Relaxed structures from a DFT study of these cases:
- bis(ethylcyclopentadienyl)ruthenium adsorbed on a full inhibitor layer of benzaldehyde (bound by benzaldehyde → benzaldehyde*; 2.2 per nm²) on bare TiN(100)
- the reaction Ru(EtCp)2 → C14H17Ru* + H* (by C-H scission, on the surface's metal atoms; Ru(EtCp)2 = bis(ethylcyclopentadienyl)ruthenium) at a full inhibitor layer of benzaldehyde (bound by benzaldehyde → benzaldehyde*; 2.2 per nm²) on bare TiN(100)
- bis(ethylcyclopentadienyl)ruthenium adsorbed on a full inhibitor layer of benzaldehyde (bound by benzaldehyde → benzaldehyde*; 2.2 per nm²), less one molecule per cell, on bare TiN(100)
- the reaction Ru(EtCp)2 → C14H17Ru* + H* (by C-H scission, on the surface's metal atoms; Ru(EtCp)2 = bis(ethylcyclopentadienyl)ruthenium) at a full inhibitor layer of benzaldehyde (bound by benzaldehyde → benzaldehyde*; 2.2 per nm²), less one molecule per cell, on bare TiN(100)

They can include metastable forms and reference structures, such as a clean host or a free molecule. Learned potentials proposed many of the starting structures, and made any amorphous part.

A slab (C35H36N80O3RuTi80, net moment 0.2 μB), relaxed in r2SCAN+rVV10 with the first 80 atoms held:
235
Lattice="13.3585 0 0 0 13.3585 0 0 0 27.5" pbc="T T F"
N 0 0 6
N 6.679 0 6
Ti 4.676 0.668 6
Ti 11.355 0.668 6
N 2.672 1.336 6
N 9.351 1.336 6
Ti 0.668 2.004 6
Ti 7.347 2.004 6
N 5.343 2.672 6
N 12.023 2.672 6
Ti 3.34 3.34 6
Ti 10.019 3.34 6
N 1.336 4.008 6
N 8.015 4.008 6
Ti 6.011 4.676 6
Ti 12.691 4.676 6
N 4.008 5.343 6
N 10.687 5.343 6
Ti 2.004 6.011 6
Ti 8.683 6.011 6
N 0 6.679 6
N 6.679 6.679 6
Ti 4.676 7.347 6
Ti 11.355 7.347 6
N 2.672 8.015 6
N 9.351 8.015 6
Ti 0.668 8.683 6
Ti 7.347 8.683 6
N 5.343 9.351 6
N 12.023 9.351 6
Ti 3.34 10.019 6
Ti 10.019 10.019 6
N 1.336 10.687 6
N 8.015 10.687 6
Ti 6.011 11.355 6
Ti 12.691 11.355 6
N 4.008 12.023 6
N 10.687 12.023 6
Ti 2.004 12.691 6
Ti 8.683 12.691 6
Ti 0 0 8.112
Ti 6.679 0 8.112
N 4.676 0.668 8.112
N 11.355 0.668 8.112
Ti 2.672 1.336 8.112
Ti 9.351 1.336 8.112
N 0.668 2.004 8.112
N 7.347 2.004 8.112
Ti 5.343 2.672 8.112
Ti 12.023 2.672 8.112
N 3.34 3.34 8.112
N 10.019 3.34 8.112
Ti 1.336 4.008 8.112
Ti 8.015 4.008 8.112
N 6.011 4.676 8.112
N 12.691 4.676 8.112
Ti 4.008 5.343 8.112
Ti 10.687 5.343 8.112
N 2.004 6.011 8.112
N 8.683 6.011 8.112
Ti 0 6.679 8.112
Ti 6.679 6.679 8.112
N 4.676 7.347 8.112
N 11.355 7.347 8.112
Ti 2.672 8.015 8.112
Ti 9.351 8.015 8.112
N 0.668 8.683 8.112
N 7.347 8.683 8.112
Ti 5.343 9.351 8.112
Ti 12.023 9.351 8.112
N 3.34 10.019 8.112
N 10.019 10.019 8.112
Ti 1.336 10.687 8.112
Ti 8.015 10.687 8.112
N 6.011 11.355 8.112
N 12.691 11.355 8.112
Ti 4.008 12.023 8.112
Ti 10.687 12.023 8.112
N 2.004 12.691 8.112
N 8.683 12.691 8.112
N 0.005 -0.001 10.242
Ti 11.336 0.646 10.233
Ti 4.681 0.652 10.245
N 2.677 1.336 10.244
N 9.353 1.337 10.24
Ti 0.676 2.016 10.218
Ti 7.356 2.002 10.204
N 5.342 2.669 10.246
N 12.019 2.665 10.236
Ti 3.336 3.339 10.235
Ti 10.01 3.35 10.213
N 1.328 4.009 10.246
N 8.013 4.008 10.244
Ti 6.02 4.674 10.23
Ti 12.669 4.685 10.236
N 4.006 5.345 10.241
Ti 1.991 5.997 10.237
Ti 8.7 5.994 10.213
N 6.681 6.679 10.24
N 13.354 6.679 10.247
Ti 11.348 7.329 10.23
Ti 4.666 7.359 10.215
N 2.666 8.018 10.249
N 9.35 8.018 10.245
Ti 0.661 8.684 10.238
Ti 7.34 8.688 10.229
N 12.024 9.343 10.249
N 5.346 9.357 10.243
Ti 3.364 10.038 10.226
Ti 10.047 10.04 10.225
N 1.338 10.687 10.245
N 8.014 10.688 10.244
Ti 5.991 11.369 10.237
Ti 12.673 11.352 10.223
Ti 2.029 12.685 10.224
Ti 8.691 12.69 10.233
N 6.685 0 10.258
N 10.683 5.339 10.275
N 4.012 12.027 10.278
N 10.687 12.022 10.266
Ti 13.357 0 12.226
Ti 2.666 1.34 12.247
N 7.345 2.006 12.25
Ti 12.038 2.669 12.224
N 10.027 3.31 12.242
Ti 4.01 5.349 12.235
Ti 6.666 6.69 12.228
Ti 13.335 6.68 12.246
Ti 9.358 8.01 12.235
Ti 1.354 10.683 12.234
Ti 8.021 10.682 12.232
Ti 6.689 0.03 12.322
Ti 9.349 1.337 12.294
N 0.67 1.997 12.342
Ti 5.352 2.683 12.263
Ti 1.342 4.002 12.28
Ti 7.988 3.992 12.332
N 8.668 6.044 12.287
N 4.666 7.346 12.329
Ti 2.668 8.002 12.257
Ti 5.345 9.335 12.285
Ti 12.033 9.349 12.288
N 3.34 10.009 12.297
N 10.015 10.003 12.312
N 12.716 11.356 12.343
N 8.686 12.678 12.323
N 4.675 0.678 12.386
N 11.362 0.676 12.379
N 3.345 3.345 12.374
N 6.007 4.692 12.38
N 12.668 4.675 12.368
N 2 6.014 12.388
N 11.336 7.329 12.36
N 0.675 8.684 12.383
N 7.358 8.685 12.378
N 6.035 11.362 12.361
Ti 10.7 12.032 12.438
N 1.991 12.698 12.353
Ti 10.657 5.303 12.516
Ti 4.03 12.047 12.473
O 10.162 4.887 14.381
O 3.888 11.845 14.435
O 10.61 11.858 14.413
C 8.873 4.569 14.594
H 12.548 10.233 14.669
H 12.202 0.474 14.78
C 9.095 2.058 14.798
C 8.336 3.295 14.808
H 1.043 5.112 14.783
H 8.208 5.415 14.802
H 5.825 10.214 14.78
C 7.049 0.708 14.893
C 8.458 0.83 14.88
H 10.174 2.113 14.891
C 5.181 9.356 14.945
H 9.081 13.304 14.942
C 1.004 4.053 15
H 0.164 7.97 15.001
C 11.923 9.398 14.976
C 3.223 10.863 14.983
C 6.308 1.909 15.084
C 6.913 3.141 15.051
H 12.158 3.634 15.061
H 6.797 7.951 15.06
C 9.984 10.92 15.068
H 6.582 13.109 15.11
C 13.171 3.264 15.177
H 3.171 3.499 15.224
H 6.326 4.038 15.222
C 5.724 8.088 15.166
C 12.477 8.143 15.238
C 3.79 9.591 15.182
H 5.244 1.839 15.299
C 2.133 3.206 15.273
C 10.566 9.661 15.318
H 2.174 11.03 15.262
H 8.963 11.12 15.422
C 0.201 1.933 15.538
C 4.92 7.011 15.524
C 2.988 8.474 15.536
C 1.636 1.903 15.586
C 12.626 0.78 15.747
H 5.354 6.033 15.698
C 3.538 7.215 15.689
H 1.934 8.637 15.732
H 2.241 1.041 15.832
C 11.713 7.119 15.779
H 0.708 12.525 15.793
H 12.139 6.136 15.947
C 9.803 8.6 15.87
H 2.9 6.383 15.973
C 10.365 7.361 16.087
H 8.767 8.787 16.138
H 11.764 1.122 16.33
C 13.261 12.928 16.412
H 9.763 6.558 16.494
H 12.522 12.139 16.55
H 10.901 4.023 16.941
Ru 0.895 3.352 17.057
H 0.329 13.187 17.384
H 9.559 3.718 18.046
C 10.597 4.052 17.99
H 12.982 5.698 18.236
H 10.63 5.093 18.318
C 0.167 4.805 18.505
H 2.299 5.498 18.467
H 11.38 2.124 18.57
C 1.589 4.7 18.625
C 12.948 3.528 18.802
C 11.494 3.175 18.855
C 1.901 3.359 18.993
C 0.672 2.639 19.099
H 2.89 2.957 19.155
H 0.568 1.596 19.361
H 11.163 3.239 19.899

A slab (C35H36N80O3RuTi80, net moment 0.2 μB), relaxed in r2SCAN+rVV10 with the first 80 atoms held:
235
Lattice="13.3585 0 0 0 13.3585 0 0 0 27.5" pbc="T T F"
N 0 0 6
N 6.679 0 6
Ti 4.676 0.668 6
Ti 11.355 0.668 6
N 2.672 1.336 6
N 9.351 1.336 6
Ti 0.668 2.004 6
Ti 7.347 2.004 6
N 5.343 2.672 6
N 12.023 2.672 6
Ti 3.34 3.34 6
Ti 10.019 3.34 6
N 1.336 4.008 6
N 8.015 4.008 6
Ti 6.011 4.676 6
Ti 12.691 4.676 6
N 4.008 5.343 6
N 10.687 5.343 6
Ti 2.004 6.011 6
Ti 8.683 6.011 6
N 0 6.679 6
N 6.679 6.679 6
Ti 4.676 7.347 6
Ti 11.355 7.347 6
N 2.672 8.015 6
N 9.351 8.015 6
Ti 0.668 8.683 6
Ti 7.347 8.683 6
N 5.343 9.351 6
N 12.023 9.351 6
Ti 3.34 10.019 6
Ti 10.019 10.019 6
N 1.336 10.687 6
N 8.015 10.687 6
Ti 6.011 11.355 6
Ti 12.691 11.355 6
N 4.008 12.023 6
N 10.687 12.023 6
Ti 2.004 12.691 6
Ti 8.683 12.691 6
Ti 0 0 8.112
Ti 6.679 0 8.112
N 4.676 0.668 8.112
N 11.355 0.668 8.112
Ti 2.672 1.336 8.112
Ti 9.351 1.336 8.112
N 0.668 2.004 8.112
N 7.347 2.004 8.112
Ti 5.343 2.672 8.112
Ti 12.023 2.672 8.112
N 3.34 3.34 8.112
N 10.019 3.34 8.112
Ti 1.336 4.008 8.112
Ti 8.015 4.008 8.112
N 6.011 4.676 8.112
N 12.691 4.676 8.112
Ti 4.008 5.343 8.112
Ti 10.687 5.343 8.112
N 2.004 6.011 8.112
N 8.683 6.011 8.112
Ti 0 6.679 8.112
Ti 6.679 6.679 8.112
N 4.676 7.347 8.112
N 11.355 7.347 8.112
Ti 2.672 8.015 8.112
Ti 9.351 8.015 8.112
N 0.668 8.683 8.112
N 7.347 8.683 8.112
Ti 5.343 9.351 8.112
Ti 12.023 9.351 8.112
N 3.34 10.019 8.112
N 10.019 10.019 8.112
Ti 1.336 10.687 8.112
Ti 8.015 10.687 8.112
N 6.011 11.355 8.112
N 12.691 11.355 8.112
Ti 4.008 12.023 8.112
Ti 10.687 12.023 8.112
N 2.004 12.691 8.112
N 8.683 12.691 8.112
N 0.005 -0.001 10.241
Ti 11.336 0.646 10.232
Ti 4.682 0.652 10.245
N 2.677 1.335 10.245
N 9.353 1.337 10.239
Ti 0.675 2.015 10.218
Ti 7.356 2.001 10.204
N 5.342 2.669 10.246
N 12.019 2.665 10.235
Ti 3.336 3.338 10.235
Ti 10.011 3.35 10.212
N 1.328 4.009 10.245
N 8.013 4.008 10.243
Ti 6.02 4.673 10.23
Ti 12.669 4.685 10.236
N 4.006 5.344 10.241
Ti 1.991 5.997 10.237
Ti 8.7 5.994 10.212
N 6.681 6.679 10.24
N 13.354 6.679 10.248
Ti 11.348 7.329 10.23
Ti 4.666 7.359 10.215
N 2.666 8.018 10.249
N 9.351 8.018 10.245
Ti 0.661 8.684 10.238
Ti 7.34 8.688 10.229
N 12.024 9.343 10.249
N 5.347 9.357 10.243
Ti 3.364 10.037 10.226
Ti 10.047 10.039 10.225
N 1.339 10.687 10.245
N 8.015 10.688 10.244
Ti 5.992 11.369 10.237
Ti 12.674 11.352 10.223
Ti 2.029 12.685 10.224
Ti 8.69 12.691 10.233
N 6.685 -0.001 10.259
N 10.684 5.34 10.276
N 4.012 12.027 10.278
N 10.687 12.022 10.266
Ti 13.356 0 12.227
Ti 2.667 1.34 12.248
N 7.345 2.006 12.248
Ti 12.037 2.669 12.224
N 10.027 3.31 12.241
Ti 4.01 5.349 12.235
Ti 6.666 6.689 12.228
Ti 13.335 6.679 12.247
Ti 9.357 8.009 12.236
Ti 1.354 10.684 12.234
Ti 8.022 10.682 12.232
Ti 6.69 0.03 12.327
Ti 9.349 1.337 12.294
N 0.67 1.996 12.34
Ti 5.353 2.683 12.263
Ti 1.342 4.001 12.279
Ti 7.99 3.994 12.325
N 8.668 6.042 12.288
N 4.666 7.346 12.33
Ti 2.668 8.002 12.258
Ti 5.346 9.334 12.286
Ti 12.033 9.349 12.289
N 3.34 10.009 12.296
N 10.015 10.003 12.312
N 12.716 11.355 12.343
N 8.686 12.678 12.323
N 4.675 0.678 12.386
N 11.362 0.676 12.378
N 3.346 3.344 12.373
N 6.007 4.692 12.379
N 12.668 4.675 12.37
N 2 6.014 12.388
N 11.336 7.328 12.36
N 0.675 8.684 12.383
N 7.358 8.685 12.378
N 6.036 11.362 12.361
Ti 10.7 12.032 12.438
N 1.992 12.698 12.353
Ti 10.658 5.302 12.519
Ti 4.029 12.047 12.473
O 10.16 4.884 14.382
O 3.887 11.845 14.435
O 10.609 11.857 14.412
C 8.871 4.565 14.601
H 12.284 0.406 14.746
H 12.548 10.233 14.668
C 9.091 2.053 14.791
C 8.333 3.291 14.806
H 1.05 5.094 14.784
H 8.208 5.412 14.812
H 5.825 10.217 14.782
C 7.045 0.702 14.883
C 8.455 0.826 14.873
H 10.17 2.108 14.885
C 5.182 9.357 14.946
H 9.078 13.3 14.935
H 12.172 3.602 15.049
C 1.015 4.035 15.002
H 0.165 7.971 14.998
C 11.924 9.398 14.975
C 3.222 10.861 14.981
C 6.305 1.904 15.08
C 6.909 3.136 15.051
H 6.801 7.956 15.066
C 9.984 10.919 15.068
H 6.579 13.104 15.107
C 13.188 3.238 15.169
H 3.185 3.491 15.224
H 6.322 4.032 15.227
C 5.727 8.091 15.169
C 12.479 8.143 15.236
C 3.791 9.59 15.178
H 5.241 1.834 15.297
C 2.148 3.193 15.272
C 10.566 9.66 15.318
H 2.171 11.025 15.253
H 8.963 11.118 15.423
C 0.224 1.908 15.524
C 4.925 7.011 15.525
C 2.99 8.47 15.53
C 1.658 1.886 15.576
C 12.656 0.75 15.723
H 5.361 6.036 15.703
C 3.542 7.213 15.686
H 1.935 8.631 15.722
H 2.268 1.026 15.814
C 11.716 7.118 15.778
H 12.143 6.136 15.946
C 9.806 8.599 15.871
H 0.754 12.517 15.906
H 2.905 6.38 15.97
C 10.368 7.36 16.088
H 8.77 8.786 16.14
H 11.759 1.099 16.246
H 9.767 6.557 16.496
C 13.267 12.928 16.461
H 12.53 12.134 16.581
H 10.911 4 16.925
Ru 0.904 3.324 17.057
H 0.272 13.225 17.447
H 9.564 3.703 18.026
C 10.604 4.031 17.973
H 10.642 5.071 18.301
H 12.992 5.672 18.253
C 0.173 4.774 18.513
H 2.305 5.462 18.503
H 11.377 2.099 18.555
C 1.592 4.664 18.642
C 11.493 3.149 18.841
C 12.948 3.497 18.798
C 1.898 3.32 19.004
C 0.666 2.603 19.098
H 2.883 2.916 19.179
H 0.557 1.562 19.361
H 11.156 3.214 19.883

A slab (C35H36N80O3RuTi80, net moment 0.2 μB), relaxed in r2SCAN+rVV10 with the first 80 atoms held:
235
Lattice="13.3585 0 0 0 13.3585 0 0 0 27.5" pbc="T T F"
N 0 0 6
N 6.679 0 6
Ti 4.676 0.668 6
Ti 11.355 0.668 6
N 2.672 1.336 6
N 9.351 1.336 6
Ti 0.668 2.004 6
Ti 7.347 2.004 6
N 5.343 2.672 6
N 12.023 2.672 6
Ti 3.34 3.34 6
Ti 10.019 3.34 6
N 1.336 4.008 6
N 8.015 4.008 6
Ti 6.011 4.676 6
Ti 12.691 4.676 6
N 4.008 5.343 6
N 10.687 5.343 6
Ti 2.004 6.011 6
Ti 8.683 6.011 6
N 0 6.679 6
N 6.679 6.679 6
Ti 4.676 7.347 6
Ti 11.355 7.347 6
N 2.672 8.015 6
N 9.351 8.015 6
Ti 0.668 8.683 6
Ti 7.347 8.683 6
N 5.343 9.351 6
N 12.023 9.351 6
Ti 3.34 10.019 6
Ti 10.019 10.019 6
N 1.336 10.687 6
N 8.015 10.687 6
Ti 6.011 11.355 6
Ti 12.691 11.355 6
N 4.008 12.023 6
N 10.687 12.023 6
Ti 2.004 12.691 6
Ti 8.683 12.691 6
Ti 0 0 8.112
Ti 6.679 0 8.112
N 4.676 0.668 8.112
N 11.355 0.668 8.112
Ti 2.672 1.336 8.112
Ti 9.351 1.336 8.112
N 0.668 2.004 8.112
N 7.347 2.004 8.112
Ti 5.343 2.672 8.112
Ti 12.023 2.672 8.112
N 3.34 3.34 8.112
N 10.019 3.34 8.112
Ti 1.336 4.008 8.112
Ti 8.015 4.008 8.112
N 6.011 4.676 8.112
N 12.691 4.676 8.112
Ti 4.008 5.343 8.112
Ti 10.687 5.343 8.112
N 2.004 6.011 8.112
N 8.683 6.011 8.112
Ti 0 6.679 8.112
Ti 6.679 6.679 8.112
N 4.676 7.347 8.112
N 11.355 7.347 8.112
Ti 2.672 8.015 8.112
Ti 9.351 8.015 8.112
N 0.668 8.683 8.112
N 7.347 8.683 8.112
Ti 5.343 9.351 8.112
Ti 12.023 9.351 8.112
N 3.34 10.019 8.112
N 10.019 10.019 8.112
Ti 1.336 10.687 8.112
Ti 8.015 10.687 8.112
N 6.011 11.355 8.112
N 12.691 11.355 8.112
Ti 4.008 12.023 8.112
Ti 10.687 12.023 8.112
N 2.004 12.691 8.112
N 8.683 12.691 8.112
N 0.006 0.003 10.239
Ti 11.339 0.643 10.233
Ti 4.681 0.654 10.249
N 2.677 1.337 10.247
N 9.352 1.337 10.237
Ti 0.682 2.029 10.222
Ti 7.358 2.002 10.195
N 5.341 2.671 10.246
N 12.017 2.666 10.239
Ti 3.321 3.347 10.236
Ti 10.007 3.355 10.208
N 8.013 4.009 10.242
Ti 6.025 4.671 10.229
Ti 12.691 4.68 10.24
N 4.011 5.346 10.242
Ti 1.989 5.986 10.229
Ti 8.697 5.997 10.207
N 6.68 6.68 10.238
Ti 11.345 7.326 10.227
Ti 4.663 7.359 10.213
N 2.666 8.015 10.246
N 9.351 8.019 10.241
Ti 0.666 8.68 10.237
Ti 7.342 8.688 10.229
N 12.023 9.34 10.248
N 5.346 9.355 10.241
Ti 3.362 10.036 10.221
Ti 10.042 10.041 10.219
N 1.338 10.681 10.244
N 8.013 10.688 10.243
Ti 5.993 11.364 10.232
Ti 12.677 11.354 10.229
Ti 2.023 12.684 10.226
Ti 8.688 12.688 10.228
N 6.686 -0.001 10.254
N 1.328 4.006 10.253
N 10.687 5.342 10.273
N 13.354 6.682 10.252
N 4.014 12.025 10.271
N 10.685 12.02 10.261
Ti 2.754 1.311 12.241
N 7.348 2.007 12.242
Ti 11.947 2.695 12.212
Ti 4.032 5.353 12.241
Ti 6.667 6.689 12.224
Ti 9.356 8.014 12.231
Ti 1.364 10.663 12.238
Ti 8.019 10.685 12.235
Ti 13.329 13.272 12.222
Ti 6.675 0.03 12.312
Ti 9.331 1.322 12.291
Ti 5.371 2.693 12.26
N 10.021 3.316 12.252
Ti 8 3.987 12.335
N 8.668 6.052 12.272
Ti 13.326 6.692 12.255
N 4.673 7.348 12.318
Ti 2.667 7.992 12.266
Ti 5.344 9.33 12.281
Ti 12.029 9.36 12.285
N 3.346 10.008 12.28
N 10.011 10.002 12.305
N 1.994 12.691 12.342
N 8.681 12.677 12.32
N 4.684 0.674 12.401
N 11.354 0.674 12.371
N 0.66 1.962 12.447
N 3.352 3.342 12.372
Ti 1.387 4.111 12.429
N 6.013 4.696 12.378
N 12.663 4.671 12.364
N 2.007 6.026 12.381
N 11.335 7.33 12.365
N 0.669 8.681 12.394
N 7.357 8.683 12.381
N 12.709 11.34 12.36
N 6.036 11.354 12.363
Ti 10.676 12.031 12.434
Ti 10.658 5.334 12.514
Ti 4.033 12.022 12.461
H 0.707 2.138 13.481
O 10.167 4.965 14.367
O 3.86 11.817 14.423
O 10.593 11.895 14.397
H 12.61 0.403 14.472
C 1.3 3.991 14.596
C 8.886 4.636 14.588
H 12.392 10.158 14.724
C 9.137 2.13 14.801
C 8.363 3.357 14.801
H 8.212 5.476 14.792
C 7.105 0.762 14.89
C 8.514 0.897 14.883
H 10.217 2.203 14.895
H 5.744 10.127 14.876
C 3.14 10.836 14.912
H 9.147 0.021 14.955
C 6.348 1.952 15.05
C 6.94 3.191 15.017
C 5.065 9.283 14.958
C 9.868 11.009 15.023
H 1.916 13.219 14.972
H 12.543 4.564 15.087
C 11.715 9.378 15.069
C 3.668 9.548 15.095
H 2.083 11.025 15.149
H 6.643 13.157 15.095
H 5.28 1.875 15.23
H 3.398 3.496 15.223
H 6.34 4.083 15.167
H 6.628 7.827 15.158
H 13.225 7.856 15.246
C 5.554 7.992 15.177
C 2.806 8.438 15.301
C 10.365 9.731 15.347
H 8.844 11.279 15.317
C 13.171 0.547 15.389
C 0.188 4.36 15.436
C 4.692 6.926 15.418
C 3.306 7.158 15.45
C 12.186 8.117 15.428
H 1.741 8.625 15.389
C 2.394 3.786 15.512
H 5.08 5.928 15.593
H 2.622 6.331 15.608
C 1.184 0.243 15.671
C 9.52 8.757 15.931
C 11.348 7.183 16.022
Ru 0.829 2.37 16.083
H 8.488 9.021 16.142
H 4.033 13.331 16.173
H 11.72 6.205 16.285
C 10.006 7.51 16.259
C 12.554 0.997 16.593
H 11.52 1.284 16.707
H 9.352 6.774 16.712
C 0.604 4.408 16.805
H 3.968 1.587 16.888
C 1.991 4.058 16.861
C 1.415 0.486 17.064
C 3.948 0.521 17.113
C 0.184 0.961 17.618
H 4.821 0.281 17.723
H 13.34 4.658 17.652
C 2.656 0.179 17.84
H 3.716 3.416 17.922
C 2.889 4.119 18.057
H 3.346 5.117 18.083
H 2.647 12.467 18.084
H 0.032 1.233 18.653
H 2.611 0.708 18.797
H 1.71 2.878 19.381
C 2.194 3.855 19.387
H 1.428 4.605 19.591
H 2.909 3.88 20.21
